Computed values

Within PBEsol on HSE06 geometries, Ni substituting for Al in aluminum nitride (AlN) (charge -1, spin 1, about Cs symmetry, nucleus: Al with 4 N at 1.83 to 1.91 Å, 3.13 Å from the atom with the most spin, mean of 2 alike) (remark: the isotropic part lacks core polarization) is found to have a ²⁷Al isotropic hyperfine coupling constant of -2.13 MHz and a b(²⁷Al) = (A$_{∥}$ − A$_{iso}$)/2 of 0.64 MHz.